Simulation summary

[r2SCAN] HgZn2F6 (space group Pnnm): formation energy from the elements = -2.2 eV atom⁻¹
[an optimally tuned hybrid (PBE-based, with a spin-orbit correction)] RbLiF2 (space group C2/c): offset of the lowest direct gap above the band gap, calculated with the optimally tuned hybrid = 0.00 eV
[HSE06] KAuSe2 (space group Pmmm): calculated smallest direct gap = 1.39 eV
[r2SCAN+U] CsVCl3 (space group P63/mmc): site magnetic moment (max.) = 2.46 Bohr magnetons, volume magnetization μ0M = 0.00 T, E(lowest non-FM order) − E(FM) = -106 meV per magnetic atom [measured: ordered moment = 1.9 μB (CsNiCl3 type, single crystal, for V, extrapolated to 0 K)]
[HSE06] NaBC2O6 (space group P-4m2): net spin moment = 0.0 Bohr magnetons per atom
[r2SCAN+U] Na4Ni5O10 (space group C2/m): atomic volume = 10 Å^3/atom
[r2SCAN+rVV10] Na2MgF4 (space group I4/mmm): atomic volume = 12 Å^3/atom
[HSE06] Cu2Be7Te8 (space group Pm): calculated smallest direct gap = 2.02 eV
[r2SCAN] K3Nb3O6(BO3)2 (space group P31m): mass density = 3.82 g/cm3, energy relative to competing phases = -10 meV per atom, cohesive energy per atom = 6.16 eV atom⁻¹
[r2SCAN] Rh2InAl (space group P4/mmm): mass density = 9.72 g/cm3, energy relative to competing phases = 25 meV per atom, cohesive energy per atom = 5.03 eV atom⁻¹, electronic density of states at the Fermi level N(EF) = 0.30 per eV per atom
[r2SCANh] HfW2O8 (space group P213): net spin moment = 0.0 Bohr magnetons per atom
[HSE06] LuAgS2 (space group I41md): calculated Eg = 1.9 eV
[r2SCAN+U+rVV10] ScCrF5 (space group P-1) (remark: the magnetic order is undecided): site magnetic moment (max.) = 3.03 Bohr magnetons, volume magnetization μ0M = 0.00 T, E(lowest non-FM order) − E(FM) = 0.0 meV per magnetic atom
[HSE06] TlBaBr3 (space group Pnma): calculated Eg = 3.6 eV
[HSE06] Ba2Sr2Ta2O9 (space group P-3m1): net spin moment = 0.0 Bohr magnetons per atom
[r2SCAN+rVV10] Sc2ZrAs2Se2 (space group P21/c): mass density = 5.11 g/cm3, energy relative to competing phases = 58 meV per atom, cohesive energy per atom = 5.30 eV atom⁻¹, electronic density of states at the Fermi level N(EF) = 0.10 per eV per atom